First-principles data

formula; space group; theory; interband ε2 (3 eV); interband ε2 (5 eV)
LaRh₂Ge₂; I4/mmm; r2SCAN; 10; 9.1